Simulation summary

When SnZnLi2S4 (Pc) is calculated with r²SCAN+rVV10, the hole mass (harmonic mean over directions) is 0.775 m_e.

When Mn2BaO8 (P-3m1) is calculated with r²SCAN+D3(BJ) (remark: doubtful), the hole mass (harmonic mean over directions) is 3.069 m_e.